- gas-phase dissociative ionization e⁻ + Cu(OMe) → Cu⁺ + OCH3 + 2 e⁻: ωB97M-V//ωB97X-D3(BJ) (remark: not checked against measurements) thermochemical reaction threshold ΔE(0 K) 10.16 eV
- clean α-Al2O3(0001), N atom (in C2H6N; bonded to 2 C, and to Al of the surface) of the adsorbed product of the step SiMe2(NMe2)2 → SiMe2(NMe2)* + NMe2*, coverage 0.73 per nm²: HSE06 ΔSCF on r2SCAN+rVV10 geometries (remark: its lab check passed, but had no case like this; the product may have lower forms) N 1s core ionization energy (relative to the vacuum level of the surface with no adsorbate, calibrated using one experimental peak) 401.65 eV